ScAg2O4 (space group I41/a) / PET-MAD-S 1.6 (machine-learned potential) / volume: 11.5 Å³ per atom
tetragonal SrPd₂Si₂ (space group P4/nmm, No. 129) / DFT (r2SCAN) / volume: 18.5 Å³ per atom